## monoclinic Si₂GeO₆ (No. 5), +3% biaxial strain in the (001) plane
PET-MAD-S 1.6 (machine-learned potential) results
volume: 13.6 Å3/atom

## monoclinic IrCoGeSi (No. 4), -2% uniaxial strain along [001]
PET-OMat-S (machine-learned potential) results
volume: 13.3 Å3/atom

## tetragonal ordered LuSc₀.₅In₀.₅N₂ (No. 119), -1.5% biaxial strain in the (110) plane
DFT (PBE) results
calculated minimum direct energy gap: 0.499 eV

## orthorhombic PbSiCSn (No. 31)
DFT (PBEsol) results
mean density of states in a window of roughly ±0.2 eV centred on EF: 0.368 states/eV per atom

## PtNi2IrGe2Si2 (Pm)
PET-OMat-S (machine-learned potential) results
volume: 14.3 Å3/atom

## tetragonal ZrTa₇C₈ (No. 139)
WC results
remark: doubtful
mean density of states in a window of roughly ±0.4 eV centred on EF: 0.291 states/eV per atom

## monoclinic PdSeS (No. 14), +1% uniaxial strain along [001]
r2SCAN+rVV10 results
E_strain: 0.160 meV per atom
axial stress under uniaxial loading (tensile positive): 0.241 GPa

## Ti2VSnSe8 (P-3m1), -1.2% biaxial strain in the (0001) plane
PBE+D3(BJ) results
cell parameter a: 3.524 Å
lattice parameter c: 23.61 Å
crystal density: 5.869 g/cm³
mean distance to the closest neighbouring atom: 2.567 Å
minimum distance from Se to its nearest neighbors: 2.515 Å
largest Se–ligand distance in the first coordination shell: 2.654 Å

## cubic Fe₉Co₇ (No. 221), -0.8% uniaxial strain along [110]
DFT (PBE) results
mean density of states in a window of roughly ±0.4 eV centred on EF: 0.629 states/eV per atom
spin polarization around the Fermi energy: -45.26 %
maximum site-projected spin moment: 2.759 Bohr magnetons
E_strain: 0.622 meV per atom
axial stress under uniaxial loading (tensile positive): -2.085 GPa

## monoclinic YLuTa₂O₈ (No. 3)
HSE06@PBE results
calculated minimum direct energy gap: 6.376 eV

## tetragonal ZrTa₂Nb₂N₅ (No. 139)
PET-OMAD-S (machine-learned potential) results
polycrystalline shear modulus in the Voigt-Reuss-Hill approximation: 128.3 GPa
Hill-averaged Young's modulus: 335.4 GPa
C11: 480.1 GPa
C12: 313.2 GPa
C13: 116.1 GPa
C33: 571.4 GPa

## MnIn2TiO6 (P-6m2), -3% uniaxial strain along [11-20], other dimensions held
DFT-LDA results
remark: doubtful: the average over energy may be far from the value at the Fermi level itself, and can even change the other way
mean density of states in a window of roughly ±0.2 eV centred on EF: 0.341 states/eV per atom
spin polarization around the Fermi energy: -21.72 %